{"compound": "NaBaHgBi", "space_group": "F-43m", "system": "(110) surface, 8.5 Å film", "method": "HSE06", "surface energy σ [J/m2]": 0.37}
{"compound": "tetragonal AgAlCd2O4", "space_group": "I-42m", "system": "(100) slab, film thickness 7.6 Å", "method": "LDA", "conduction band minimum below the vacuum level [eV]": 6.52}
{"compound": "rhombohedral Ge3Nb5Ti", "space_group": "R3", "method": "HSE06", "electronic DOS in a window of about ±0.4 eV centered on the Fermi energy [states/eV per atom]": 0.416}
{"compound": "cubic Co7Ni", "space_group": "Fm-3m", "system": "Ir substituting for Co (IrCo) (next to 12 Co), 1.79% Ir substitution", "method": "PBEsol", "electronic DOS in a window of about ±0.4 eV centered on the Fermi energy [states/eV per atom]": 1.143, "spin polarization ratio near the Fermi energy [%]": -58.42, "M_tot per cell [μ_B]": 93.43, "largest local spin magnetic moment μ_spin [μ_B]": 1.659}
{"compound": "orthorhombic C4GeS2SiTi8", "space_group": "Imm2", "method": "PBEsol", "ΔH_f [eV atom⁻¹]": -1.13}
{"compound": "tetragonal AlSc6Sn", "space_group": "P4/mmm", "system": "Sb substituting for Sn (SbSn), 1 out of 4", "method": "r²SCAN", "length of lattice vector a [angstrom]": 4.463, "c-axis lattice parameter [angstrom]": 8.944, "average distance from the impurity site to the 12 nearest atoms [angstrom]": 3.189, "per-atom volume change ΔV/V_0 [%]": -0.133}
{"compound": "Pd5Te", "space_group": "C2/m", "system": "(010) surface, 7.9 Å film", "method": "HSEsol", "electronic DOS in a window of about ±0.2 eV centered on the Fermi energy [states/eV per atom]": 0.434}
{"compound": "monoclinic AlCrSe3", "space_group": "P2_1/m", "system": "two-dimensional crystal, N = 2 layers", "method": "r2SCAN+rVV10", "conduction band minimum below the vacuum level [eV]": 4.81}
{"compound": "Sr2LuBiO6", "space_group": "R-3", "method": "r²SCAN", "length of lattice vector a [angstrom]": 5.953, "c-axis lattice parameter [angstrom]": 14.35}
{"compound": "tetragonal Al3Ga2N4P", "space_group": "I-4m2", "system": "As substituting for N (AsN) (next to 4 Al), 25% As substitution", "method": "HSE06", "computed energy separation between the highest filled and lowest empty states [eV]": 0.000}
{"compound": "InMgPt", "system": "(100) slab, around 14 angstroms thick, outermost indium swapped out for gallium", "method": "HSE06", "vacuum work function [eV]": 3.83}
{"compound": "tetragonal Ag7Cu3", "space_group": "P4mm", "method": "PBEsol", "electronic DOS in a window of about ±0.2 eV centered on the Fermi energy [states/eV per atom]": 0.277, "Voigt–Reuss–Hill shear modulus [GPa]": 39.55, "Hill-averaged Young's modulus [GPa]": 107.7, "single-crystal elastic constant C11 [GPa]": 185.8, "single-crystal elastic constant C12 [GPa]": 85.06, "single-crystal elastic constant C13 [GPa]": 119.8}
{"compound": "orthorhombic BiCu2GeHf2SbSi", "space_group": "I2_12_12_1", "method": "r²SCAN", "volume [Å3/atom]": 18.8}
{"compound": "monoclinic GeSe4Sn", "space_group": "P2_1/m", "system": "two-dimensional crystal, number of layers: 1", "method": "HSE06+D3", "ionisation energy [eV]": 6.31}
{"compound": "monoclinic BaCaCd4Sr2", "space_group": "Pm", "method": "PET-OMat-S (machine-learned potential)", "remark": "doubtful: it relaxed to a cell whose proportions differ from the given one's by over 8%", "ΔH_mix relative to BaSrCd2 (R3m) and CaSrCd2 (R3m) [meV/atom]": 2.275}
{"compound": "monoclinic AlAs4In6P3", "space_group": "Cm", "system": "Sn substituting for As (SnAs) (site 4 of 4), 1 out of 12", "method": "PBEsol", "electronic DOS in a window of about ±0.4 eV centered on the Fermi energy [states/eV per atom]": 0.434}
{"compound": "La2C2O", "space_group": "C2/c", "system": "(010) surface, 4.3 Å film", "method": "HSE06", "remark": "doubtful: it includes the strain energy of another functional's geometry", "surface energy σ [J/m2]": 0.83}
{"compound": "Ag2CrGaF8", "space_group": "Cmmm", "method": "PBEsol", "volume [Å3/atom]": 14.1}
{"compound": "stannite Cu2HgSe4Sn", "space_group": "I-42m", "system": "Be substituting for Sn (BeSn), 1 out of 4", "method": "r²SCAN", "substitution energy [eV]": -0.12}
{"compound": "rhombohedral HgK4P2", "space_group": "R-3m", "system": "(11-20) slab, film thickness 8.4 Å", "method": "PBEsol", "conduction band minimum below the vacuum level [eV]": 2.41}
{"compound": "orthorhombic Mo2Si8VW", "space_group": "Cmm2", "method": "PBEsol", "lowest Γ-point phonon frequency excluding acoustic modes (imaginary reported as negative) [cm^-1]": 122.1}
{"compound": "MgZr2N3", "space_group": "Pnma", "method": "r²SCAN", "electronic DOS in a window of about ±0.4 eV centered on the Fermi energy [states/eV per atom]": 0.166}
{"compound": "Ti4Ga5Sn", "space_group": "P4/m", "system": "(110) surface, 13.4 Å film", "method": "PBEsol", "electronic DOS in a window of about ±0.2 eV centered on the Fermi energy [states/eV per atom]": 0.799}
{"compound": "orthorhombic AsO12P2Y3", "space_group": "C222", "method": "r²SCAN", "electron effective mass m* [m_0]": 0.69}
{"compound": "trigonal Bi2CaO6", "space_group": "P-31m", "system": "(11-20) slab, film thickness 5.5 Å", "method": "SCAN+rVV10", "ionisation energy [eV]": 7.55}
{"compound": "tetragonal Hf4In5Mg", "space_group": "P4/mmm", "system": "(101) slab, film thickness 6.1 Å", "method": "HISS", "vacuum work function [eV]": 3.70}
{"compound": "hexagonal N2Sc3Zn", "space_group": "P6_3/mmc", "system": "In substituting for Zn (InZn), 1 out of 8", "method": "r²SCAN", "length of lattice vector a [angstrom]": 3.197, "c-axis lattice parameter [angstrom]": 19.55, "average distance from the impurity site to the 12 nearest atoms [angstrom]": 3.128, "per-atom volume change ΔV/V_0 [%]": 0.843}
{"compound": "monoclinic LiNaO2Zn", "space_group": "C2/m", "system": "(100) slab, film thickness 10.5 Å", "method": "HISS", "ionisation energy [eV]": 5.57}
{"compound": "LaAg3In2", "space_group": "P63/mmc", "system": "(10-10) surface, 4.1 Å film", "method": "vdW-DF3-opt1", "computed E_gap [eV]": 0.00}
{"compound": "hexagonal AsLaPd", "space_group": "P6_3/mmc", "system": "(11-20) slab, film thickness 8.7 Å", "method": "PBEsol", "conduction band minimum below the vacuum level [eV]": 3.46}
{"compound": "trigonal Ag3C6CdKN6", "space_group": "P312", "system": "neutral Cd interstitial (Cd_i), 34-atom simulation cell", "method": "r²SCAN", "remark": "doubtful: it relaxed to a cell whose proportions differ from the given one's by over 8%", "computed largest spacing between adjacent energy levels near the Fermi level [eV]": 1.087, "computed energy separation between the highest filled and lowest empty states [eV]": 0.750}
{"compound": "Mo3S9SeW2", "system": "N substituting for S (NS) (site 8 of 9) in a sheet, 11.1% N substitution", "method": "HSE06", "remark": "doubtful", "vacuum work function [eV]": 5.95}